Calculated properties

Crystal; Symmetry; System; Functional; Remark; Electron effective mass [m_e]
SnH₃BrClF; Pnma; -; LDA; doubtful; 2.10
Au2CdSiS3Te; Cm; -; PBEsol+D3(BJ); -; 0.34
ordered Hf₀.₇₅Zr₀.₂₅O₂; P-4m2; -3% biaxial strain in the (001) plane, other dimensions held; vdW-DF-C09; -; 1.06
Li3GaN2; Ia-3; -2% biaxial strain in the (110) plane; r²SCAN+D3(BJ); -; 0.37
As₃N₅; C2/c; at 20 GPa; HSE06; -; 0.35
Mg₂Zn₅S₇; R3m; -; r²SCAN; -; 0.22
Zr2SnS6; P-3m1; -1.2% biaxial strain in the (0001) plane; rev-vdW-DF2; -; 0.50
villiaumite (sodium fluoride); -; +1.6% biaxial strain in the (001) plane, other dimensions held; GGA-PBEsol; -; 0.56